Calculated properties

The Co interstitial in 4H-silicon carbide in P63mc, #186 (ground-state configuration in each charge state) was studied in r²SCAN (remark: not checked against measurements), where its transition level above valence band (+1/-1) equals 1.28 eV, its pressure coefficient of the transition level's height above the valence band (+1/-1) equals 0 meV/GPa and its pressure coefficient of the transition level's depth below the conduction band (+1/-1) equals 2 meV/GPa.

the carbon–silicon neutral-atom pair in isolation (lowest state found, φ defined by V(r) = (Z_1Z_2e²/4πε_0r)φ(r)) was studied in scalar-relativistic r2SCAN (remark: not checked against measurements), where its screening function (0.07 Å apart) equals 0.630, its screening function (0.1 Å apart) equals 0.535, its screening function (0.125 Å apart) equals 0.470, its screening function (0.15 Å apart) equals 0.417, its screening function (0.2 Å apart) equals 0.337 and its screening function (0.25 Å apart) equals 0.278.

Within ωB97M-V//ωB97X-D3(BJ), gaseous PF2Cl (name: chlorodifluorophosphine) is found to have a P 3p share of the extra electron's orbital in the relaxed anion of 76 %, a F 2p share of the extra electron's orbital in the relaxed anion of 13 %, a Cl 3p share of the extra electron's orbital in the relaxed anion of 10 % and a root-mean-square radius of the extra electron's orbital in the relaxed anion of 1.6 Å.

An In atom (bonded to 5 O; 3.74 Å from the defect) at an O vacancy (charge +2; the missing O was bonded to 2 In and 1 Ga; nearest metals In at 2.0 Å, In at 2.4 Å, Ga at 2.6 Å, Ga at 3.0 Å and Ga at 3.4 Å) in a-InGaZnO (In:Ga:Zn = 3:2:1) was studied in r²SCAN (remark: not checked against measurements; a learned potential made the glass; without the cell's charged background, about 0.2 eV higher per unit of positive charge; with the core hole its sign may differ), where its initial-state In 1s binding-energy shift (relative to its element's mean in the defect-free film) equals 0.09 eV and its initial-state In 1s binding-energy shift (relative to the same atom without the defect) equals 0.07 eV.

Within scalar-relativistic r2SCAN, an isolated pair of neutral Ne and Y atoms (lowest electronic state found, relative to the separate atoms) (remark: not checked against measurements) is found to have an interaction energy (0.2 Å apart) of 7484.4 eV, an interaction energy (0.25 Å apart) of 4700.2 eV, an interaction energy (0.3 Å apart) of 3077.0 eV, an interaction energy (0.35 Å apart) of 2096.3 eV, an interaction energy (0.4 Å apart) of 1484.6 eV and an interaction energy (0.45 Å apart) of 1088.1 eV.

Within PBE0-D3(BJ)/SMD//B3LYP-D4 with 12 explicit outer waters, the aqueous equilibrium [Al(H2O)6]³⁺ + H2P2O7²⁻ ⇌ [Al(H2P2O7)(H2O)5]⁺ + H2O (ligand, in any protonation state: pyrophosphate) (remark: the same calculation in ωB97M-V/SMD missed its lab check; the method's mean absolute error on like measurements is 2.2 log units) is found to have a log10 of the binding constant at 25 °C of 3.8.

Within PBEsol, Hf0.5Zr0.5O2 in the tetragonal P42/nmc structure with Be replacing 6.25% of the cations, charge-balanced by vacancies on 3.12% of the O sites (zero external stress, random alloy modelled by one Hf15Zr15Be2O62 SQS) (remark: the same calculation in r2SCAN+rVV10 missed its lab check) is found to have an energy relative to the polar Pca21 phase of -11.9 meV per formula unit.

Within r²SCAN, an interstitial Ni atom in amorphous hydrogenated silicon carbonitride, a-SiCN:H, containing 39 at.% H (q = -1, ensemble mean over amorphous models, lowest-energy site in each) (remark: this method missed its lab check; the glass is a bond-switching model) is found to have a distance from Ni to its nearest atom of 1.75 Å.

Within HSE06 ΔSCF on r2SCAN+rVV10 geometries, a surface O atom (bonded to Si, and to Si of the adsorbate; 0.4 Å below the adsorbate-free surface's top heavy atom) beside the adsorbed product of the step O-H* + SiMe3(OEt) → O-SiMe2(OEt)* + CH4 on SiO2 (amorphous, 4.1 surface OH per nm²) (surface coverage 0.69 nm⁻²) (remark: its lab check passed, but had no case like this; one small patch, and a learned potential made the glass; the surface is metastable, as it has a lower form; the product may have lower forms) is found to have a core-level O 1s binding energy (from the vacuum level of the adsorbate-free surface, calibrated to one measured line) of 537.74 eV and a core-level O 1s binding-energy shift (relative to the substrate's own line) of -0.43 eV.

A Ti atom occupying a Ga lattice site in ordered Ga0.125Al0.875N in Cm, #8 (alloy with ordered site occupancies) was studied in HSE06 (remark: this method missed its lab check on levels), where its zero phonon line (hole capture at charge 0) equals 3.52 eV, its relaxation energy (hole capture at charge 0) equals 0.84 eV, its mean phonon energy (hole capture at charge 0) equals 88 meV, its lower bound on the Huang Rhys factor (hole capture at charge 0) equals 9.6, its classical barrier to nonradiative capture (hole capture at charge 0) equals 2.15 eV and its emission peak if radiative (hole capture at charge 0) equals 2.68 eV.

the gas-phase dissociative electron attachment e⁻ + GaCl(NMe2) → GaCl + NMe2⁻ was studied in ωB97M-V//ωB97X-D3(BJ) (remark: not checked against measurements), where its thermochemical threshold energy at 0 K equals 0.27 eV.

Within HSE06, a defect pair of a N atom occupying an O lattice site and a Cl atom occupying an O lattice site in beta-gallium(III) oxide in C2/m, #12 (ground-state configuration in each charge state) (remark: the supercell may bias an open shell's anisotropy; not checked against measurements) is found to have a slope of the formation energy with tensile biaxial strain in the (001) plane (charge +1, Fermi level at the valence band top) of -175 meV/% and a slope of the formation energy with tensile strain under uniaxial stress along [100] (charge +1, Fermi level at the valence band top) of -25 meV/%.